the ALD surface step H$_{2}$O* + I* → HI* + OH* on Mo(321) with 6.3 nm⁻² of preadsorbed I (slab cell with a surface area of 1.11 nm²) was studied in RPBE//rev-vdW-DF2, where its reaction barrier referenced to the separately adsorbed reactants equals 1.57 eV and its change in transition-state energy from the clean surface, with both energies relative to the gas equals 1.90 eV.
Within RPBE//rev-vdW-DF2, the surface reaction C$_{6}$H$_{6}$(ads) + O(ads) → cyclo[CCHCHCHCHCH](ads) + OH(ads) on Rh(100) is found to have a reaction barrier referenced to the separately adsorbed reactants of 1.29 eV.
Within RPBE//rev-vdW-DF2, the reaction WO(OH)Cl2* + H* → WOCl2* + H2O* on W(110) (remark: the path's real top is probably higher; only an estimate, as no saddle converged; further bonds break past the saddle) is found to have a reaction barrier referenced to the separately adsorbed reactants of 1.43 eV.
Within RPBE//rev-vdW-DF2, the reaction Cu(P(CH3)3)(Cp)* + H* → Cu(P(CH3)3)* + CpH* on Al-terminated θ-CuAl2(001) precovered with 16.4 H per nm² (1.83 nm² cell) (remark: the surface itself rearranges; the layer rearranges into a higher form than its reference, and a lower one may exist; the barrier may be too high, as the path starts above the reactants' lowest state; may include a further rebuilding of the surface; DFT didn't follow the whole path) is found to have a reaction barrier referenced to the separately adsorbed reactants of 0.43 eV.